DFT results

Formula  Symmetry  Method  Result
Pb2RuSnO6  I4/m, No. 87  DFT (PBE)  average DOS within approximately ±0.2 eV of the Fermi level 0.447 states/eV per atom; spin polarization near E$_F$ -94.78 %; maximum local spin moment 1.357 μB
orthorhombic Ti$_2$WN$_3$ (titanium tungsten nitride)  Immm, orthorhombic  LAK  average DOS within approximately ±0.2 eV of the Fermi level 0.416 states/eV per atom
Ni4Zn3Si3  Pm  DFT (PBEsol)  average DOS within approximately ±0.2 eV of the Fermi level 0.264 states/eV per atom
rhombohedral Ca$_3$SiGe$_5$  R3, rhombohedral  DFT (PBE)  average DOS within approximately ±0.2 eV of the Fermi level 0.129 states/eV per atom